Task: estimate the r²SCAN result for an In atom (with a share of the trapped electrons; neighbours O at 2.15 and 2.26 Å; nearest metal Ga at 2.87 Å; 3.63 Å from the defect) at an O vacancy holding one H (charge -1; as H on metal; the missing O was bonded to 3 In; nearest metals In at 1.6 Å, In at 2.1 Å, Ga at 3.1 Å, In at 3.5 Å and In at 3.6 Å) in indium gallium oxide (amorphous, 1 In per 1 Ga) (remark: a learned potential made the glass; it may ionize in a larger cell; metals trap two of the electrons, and in HSE06 such forms are almost never as stable as charge +1).
Answer: defect-induced increase in the s-electron population of the atom's sphere 0.40

Q: What does r²SCAN give for an In atom (with a share of the trapped electrons; neighbours O at 2.09, 2.20 and 2.27 Å; nearest metal In at 3.09 Å; 1.62 Å from the defect) at an O vacancy (charge 0; the missing O was bonded to 4 In; nearest metals In at 1.6 Å, In at 2.1 Å, In at 2.1 Å and In at 2.7 Å) in amorphous-phase In2O3 (remark: a learned potential made the glass; it may ionize in a larger cell)?
A: The defect-induced increase in the s-electron population of the atom's sphere is 0.14.

Q: What does r²SCAN give for an In atom (with a share of the trapped electrons; neighbours O at 2.09, 2.20 and 2.22 Å; nearest metal Zn at 2.91 Å; 3.87 Å from the defect) at interstitial H (charge -1; as a hydroxyl; nearest metals Zn at 2.3 Å, Ga at 2.5 Å, Zn at 2.8 Å, Ga at 2.9 Å and Ga at 3.2 Å) in amorphous-phase InGaZnO4 (remark: a learned potential made the glass; it may ionize in a larger cell; metals trap two of the electrons, and in HSE06 such forms are almost never as stable as charge +1; includes a lasting rearrangement of the glass)?
A: The defect-induced increase in the s-electron population of the atom's sphere is 0.23.

Task: estimate the r²SCAN result for an In atom (with a share of the trapped electrons; neighbours O at 2.17, 2.17 and 2.43 Å; nearest metal Zn at 2.70 Å; 1.08 Å from the defect) at an O vacancy (charge 0; the missing O was bonded to 1 In, 1 Ga and 1 Zn; nearest metals In at 1.1 Å, Zn at 1.8 Å, Ga at 2.9 Å, Zn at 3.1 Å and Zn at 3.3 Å) in amorphous multicomponent oxide with In, Ga and Zn cations in a mole ratio of 1:1:4 (remark: a learned potential made the glass).
Answer: defect-induced increase in the s-electron population of the atom's sphere 0.26

Q: What does r²SCAN give for a Ga atom (with a share of the trapped electrons; neighbours O at 1.85, 1.91 and 1.95 Å; nearest metal In at 2.75 Å; 1.55 Å from the defect) at an O vacancy (charge 0; the missing O was bonded to 2 In, 1 Ga and 1 Zn; nearest metals Ga at 1.6 Å, In at 1.7 Å, Zn at 2.1 Å, In at 2.5 Å and In at 3.5 Å) in amorphous multicomponent oxide with In, Ga and Zn cations in a mole ratio of 2:3:1 (remark: a learned potential made the glass)?
A: The defect-induced increase in the s-electron population of the atom's sphere is 0.09.

Task: estimate the r²SCAN result for an In atom (with a share of the trapped electrons; neighbours O at 2.14, 2.18, 2.22, 2.23 and 2.40 Å; nearest metal Ga at 3.06 Å; 1.94 Å from the defect) at an O vacancy (charge 0; the missing O was bonded to 2 In, 1 Ga and 1 Zn; nearest metals Ga at 1.5 Å, In at 1.9 Å, Zn at 2.0 Å, In at 2.6 Å and Ga at 3.0 Å) in amorphous In-Ga-Zn oxide (In:Ga:Zn = 3:1:2) (remark: a learned potential made the glass).
Answer: defect-induced increase in the s-electron population of the atom's sphere 0.05

Q: What does r²SCAN give for a Ga atom (with a share of the trapped electrons; neighbours O at 1.88, 1.90 and 1.91 Å; nearest metal Ga at 2.49 Å; 3.48 Å from the defect) at interstitial H (charge -1; as a hydroxyl; nearest metals Ga at 2.6 Å, Ga at 2.6 Å, Ga at 2.8 Å, Ga at 2.8 Å and Ga at 2.9 Å) in amorphous-phase Ga2O3 (remark: a learned potential made the glass; metals trap two of the electrons, and in HSE06 such forms are almost never as stable as charge +1)?
A: The defect-induced increase in the s-electron population of the atom's sphere is 0.12.

Q: What does r²SCAN give for a Ga atom (with a share of the trapped electrons; neighbours O at 1.88, 1.89 and 1.90 Å; nearest metal Ga at 2.56 Å; 1.6 Å from the defect) at an O vacancy (charge 0; the missing O was bonded to 2 Ga and 1 Zn; nearest metals Ga at 1.6 Å, Ga at 1.6 Å, Zn at 2.9 Å, Zn at 3.4 Å and Zn at 3.4 Å) in gallium zinc oxide (amorphous, 1 Ga per 2 Zn) (remark: a learned potential made the glass; includes a lasting rearrangement of the glass)?
A: The defect-induced increase in the s-electron population of the atom's sphere is 0.09.

Task: estimate the r²SCAN result for a Ga atom (with a share of the trapped electrons; neighbours O at 1.90, 1.92 and 1.97 Å; nearest metal Ga at 2.80 Å; 1.55 Å from the defect) at an O vacancy (charge 0; the missing O was bonded to 2 In and 2 Ga; nearest metals Ga at 1.5 Å, Ga at 1.7 Å, In at 2.3 Å, In at 2.4 Å and Ga at 3.4 Å) in amorphous multicomponent oxide with In, Ga and Zn cations in a mole ratio of 4:1:1 (remark: a learned potential made the glass; the structure isn't a minimum in HSE06).
Answer: defect-induced increase in the s-electron population of the atom's sphere 0.09

Task: estimate the r²SCAN result for a Zn atom (with a share of the trapped electrons; neighbours O at 1.93, 2.13 and 2.35 Å; nearest metal In at 2.79 Å; 1.62 Å from the defect) at an O vacancy (charge 0; the missing O was bonded to 3 In and 1 Zn; nearest metals Zn at 1.6 Å, In at 2.0 Å, In at 2.2 Å, In at 2.4 Å and In at 3.6 Å) in amorphous In-Ga-Zn oxide (In:Ga:Zn = 5:1:3) (remark: a learned potential made the glass; it may ionize in a larger cell).
Answer: defect-induced increase in the s-electron population of the atom's sphere 0.05

Q: What does r²SCAN give for an In atom (with a share of the trapped electrons; neighbours O at 2.10, 2.10, 2.19 and 2.21 Å; nearest metal In at 2.78 Å; 2.6 Å from the defect) at an O vacancy holding one H (charge -1; as H on metal; the missing O was bonded to 3 In and 1 Zn; nearest metals Zn at 1.9 Å, In at 2.2 Å, In at 2.6 Å, In at 3.1 Å and Zn at 3.7 Å) in amorphous multicomponent oxide with In, Ga and Zn cations in a mole ratio of 1:1:2 (remark: a learned potential made the glass; metals trap two of the electrons, and in HSE06 such forms are almost never as stable as charge +1; includes a lasting rearrangement of the glass)?
A: The defect-induced increase in the s-electron population of the atom's sphere is 0.05.

Q: What does r²SCAN give for a Ga atom (with a share of the trapped electrons; neighbours O at 1.84, 1.90 and 1.96 Å; nearest metal In at 2.68 Å; 4.01 Å from the defect) at interstitial H (charge -1; as a hydroxyl; nearest metals In at 2.5 Å, Ga at 2.5 Å, In at 2.6 Å, In at 2.6 Å and In at 2.9 Å) in indium gallium oxide (amorphous, 2 In per 1 Ga) (remark: a learned potential made the glass; it may ionize in a larger cell; metals trap two of the electrons, and in HSE06 such forms are almost never as stable as charge +1; includes a lasting rearrangement of the glass)?
A: The defect-induced increase in the s-electron population of the atom's sphere is 0.12.

Q: What does r²SCAN give for an In atom (with a share of the trapped electrons; neighbours O at 2.11, 2.16 and 2.34 Å; nearest metal Ga at 2.65 Å; 2.75 Å from the defect) at interstitial H (charge -1; as a hydroxyl; nearest metals Ga at 2.3 Å, In at 2.5 Å, In at 2.7 Å, In at 2.9 Å and Zn at 3.2 Å) in amorphous multicomponent oxide with In, Ga and Zn cations in a mole ratio of 2:2:1 (remark: a learned potential made the glass; metals trap two of the electrons, and in HSE06 such forms are almost never as stable as charge +1)?
A: The defect-induced increase in the s-electron population of the atom's sphere is 0.14.

Q: What does r²SCAN give for an In atom (with a share of the trapped electrons; neighbours O at 2.11, 2.12 and 2.21 Å; nearest metal Zn at 2.66 Å; 4.05 Å from the defect) at interstitial H (charge -1; as a hydroxyl; nearest metals Zn at 2.5 Å, Zn at 2.6 Å, In at 2.6 Å, In at 2.8 Å and Ga at 2.8 Å) in amorphous multicomponent oxide with In, Ga and Zn cations in a mole ratio of 2:1:1 (remark: a learned potential made the glass; metals trap two of the electrons, and in HSE06 such forms are almost never as stable as charge +1; includes a lasting rearrangement of the glass)?
A: The defect-induced increase in the s-electron population of the atom's sphere is 0.15.

Task: estimate the r²SCAN result for an In atom (with a share of the trapped electrons; neighbours O at 2.23, 2.37, 2.50 and 2.50 Å; nearest metal Zn at 2.98 Å; 2.7 Å from the defect) at interstitial H (charge -1; as a hydroxyl; nearest metals Zn at 2.5 Å, In at 2.7 Å, Ga at 2.8 Å, In at 2.8 Å and In at 3.0 Å) in amorphous multicomponent oxide with In, Ga and Zn cations in a mole ratio of 1:3:2 (remark: a learned potential made the glass; metals trap two of the electrons, and in HSE06 such forms are almost never as stable as charge +1; includes a lasting rearrangement of the glass).
Answer: defect-induced increase in the s-electron population of the atom's sphere 0.35

Q: What does r²SCAN give for an In atom (with a share of the trapped electrons; neighbours O at 2.16, 2.26, 2.29 and 2.44 Å; nearest metal Ga at 2.71 Å; 1.89 Å from the defect) at an O vacancy (charge 0; the missing O was bonded to 1 In and 2 Ga; nearest metals Ga at 1.5 Å, In at 1.9 Å, Ga at 2.4 Å, Ga at 2.7 Å and Ga at 3.5 Å) in indium gallium oxide (amorphous, 3 In per 1 Ga) (remark: a learned potential made the glass)?
A: The defect-induced increase in the s-electron population of the atom's sphere is 0.12.

Task: estimate the r²SCAN result for an In atom (with a share of the trapped electrons; neighbours O at 2.06, 2.20, 2.43 and 2.46 Å; nearest metal Zn at 2.79 Å; 1.67 Å from the defect) at an O vacancy (charge 0; the missing O was bonded to 1 In and 3 Zn; nearest metals In at 1.7 Å, Zn at 1.7 Å, Zn at 1.7 Å, Zn at 2.6 Å and Zn at 3.3 Å) in indium zinc oxide (amorphous, 1 In per 1 Zn) (remark: a learned potential made the glass).
Answer: defect-induced increase in the s-electron population of the atom's sphere 0.11

Q: What does r²SCAN give for a Ga atom (with a share of the trapped electrons; neighbours O at 1.91, 1.92 and 1.96 Å; nearest metal Zn at 2.49 Å; 1.54 Å from the defect) at an O vacancy holding one H (charge -1; as H on metal; the missing O was bonded to 1 Ga and 2 Zn; nearest metals Ga at 1.5 Å, Zn at 1.7 Å, Zn at 1.8 Å, Zn at 2.7 Å and Ga at 3.3 Å) in amorphous multicomponent oxide with In, Ga and Zn cations in a mole ratio of 1:3:6 (remark: a learned potential made the glass; metals trap two of the electrons, and in HSE06 such forms are almost never as stable as charge +1)?
A: The defect-induced increase in the s-electron population of the atom's sphere is 0.11.

Q: What does r²SCAN give for an In atom (with a share of the trapped electrons; neighbours O at 2.16, 2.17, 2.21 and 2.25 Å; nearest metal Zn at 2.62 Å; 2.85 Å from the defect) at interstitial H (charge -1; as a hydroxyl; nearest metals Zn at 2.4 Å, Zn at 2.4 Å, Zn at 2.6 Å, In at 2.9 Å and In at 3.0 Å) in amorphous In-Ga-Zn oxide (In:Ga:Zn = 2:1:2) (remark: a learned potential made the glass; it may ionize in a larger cell; metals trap two of the electrons, and in HSE06 such forms are almost never as stable as charge +1; includes a lasting rearrangement of the glass)?
A: The defect-induced increase in the s-electron population of the atom's sphere is 0.09.

Task: estimate the r²SCAN result for an In atom (with a share of the trapped electrons; neighbours O at 2.09, 2.24, 2.30, 2.35 and 2.61 Å; nearest metal In at 2.83 Å; 2.66 Å from the defect) at interstitial H (charge -1; as a hydroxyl; nearest metals In at 2.4 Å, In at 2.7 Å, In at 2.7 Å, In at 2.7 Å and In at 2.8 Å) in indium zinc oxide (amorphous, 5 In per 1 Zn) (remark: a learned potential made the glass; it may ionize in a larger cell; metals trap two of the electrons, and in HSE06 such forms are almost never as stable as charge +1).
Answer: defect-induced increase in the s-electron population of the atom's sphere 0.11

Q: What does r²SCAN give for a Zn atom (with a share of the trapped electrons; neighbours O at 1.95, 1.98 and 2.37 Å; nearest metal Zn at 2.41 Å; 2.38 Å from the defect) at interstitial H (charge -1; as a hydroxyl; nearest metals Zn at 2.4 Å, Zn at 2.4 Å, Zn at 2.6 Å, Zn at 2.6 Å and Zn at 2.7 Å) in gallium zinc oxide (amorphous, 1 Ga per 5 Zn) (remark: a learned potential made the glass; metals trap two of the electrons, and in HSE06 such forms are almost never as stable as charge +1; includes a lasting rearrangement of the glass)?
A: The defect-induced increase in the s-electron population of the atom's sphere is 0.10.

Task: estimate the r²SCAN result for a Ga atom (with a share of the trapped electrons; neighbours O at 1.87, 1.89 and 1.97 Å; nearest metal Ga at 2.38 Å; 3.97 Å from the defect) at interstitial H (charge -1; as a hydroxyl; nearest metals Ga at 2.4 Å, Ga at 2.4 Å, Ga at 2.5 Å, Ga at 2.5 Å and Ga at 2.6 Å) in gallium zinc oxide (amorphous, 2 Ga per 1 Zn) (remark: a learned potential made the glass; metals trap two of the electrons, and in HSE06 such forms are almost never as stable as charge +1).
Answer: defect-induced increase in the s-electron population of the atom's sphere 0.10

Q: What does r²SCAN give for a Ga atom (with a share of the trapped electrons; neighbours O at 1.88, 1.92 and 1.94 Å; nearest metal Ga at 2.41 Å; 3.23 Å from the defect) at interstitial H (charge -1; as a hydroxyl; nearest metals Ga at 2.3 Å, Ga at 2.4 Å, Ga at 2.4 Å, Ga at 2.9 Å and Ga at 3.0 Å) in amorphous Ga-Zn oxide (Ga:Zn = 5:1) (remark: a learned potential made the glass; metals trap two of the electrons, and in HSE06 such forms are almost never as stable as charge +1)?
A: The defect-induced increase in the s-electron population of the atom's sphere is 0.16.

Task: estimate the r²SCAN result for a Zn atom (with a share of the trapped electrons; neighbours O at 1.98, 2.04 and 2.06 Å; nearest metal In at 2.61 Å; 3.67 Å from the defect) at an O vacancy holding one H (charge -1; as H on metal; the missing O was bonded to 3 In and 1 Zn; nearest metals In at 2.2 Å, In at 2.2 Å, Zn at 2.3 Å, In at 2.3 Å and Ga at 3.2 Å) in amorphous In-Ga-Zn oxide (In:Ga:Zn = 4:2:3) (remark: a learned potential made the glass; it may ionize in a larger cell; metals trap two of the electrons, and in HSE06 such forms are almost never as stable as charge +1).
Answer: defect-induced increase in the s-electron population of the atom's sphere 0.08